formula; space group; theory; remark; bulk modulus [GPa]
YFeB; P4/nmm; PBEsol; -; 73
ZrPdGe; P21/m; PBEsol; -; 168
tetragonal YZr2Zn; P4mm; PBEsol; -; 78
La8As3NS3; R-3m; PET-OMat-S (machine-learned potential); -; 63
CdHgZn2S3Se; Cm; HSE06; -; 63
rhombohedral BaPdAgZn; R3m; PBEsol; -; 51
rhombohedral Rb5CuBi2; R-3m; HSE06; -; 14
cubic Co2Al3Si; Fd-3m; PET-OMat-S (machine-learned potential); -; 144
SrCa3Pt; Pm-3m; AM05; -; 29
Sr2IrCuO6; I4/m; PBEsol; not the ground state; 133
AlGaP2Te4Se4; P1; HSE06; -; 17
Co4Ga3Ge; P4/mmm; PBEsol; -; 194
tetragonal Sc8Co6GaGe; I4/mmm; MACE-MPA-0 (machine-learned potential); -; 103
cubic ScHfIrCo; F-43m; PET-OMat-S (machine-learned potential); -; 155
tetragonal ZrCoPt2; I4/mmm; PBEsol; -; 225
SrPtGa; P-6m2; PET-OMAD-S (machine-learned potential); -; 65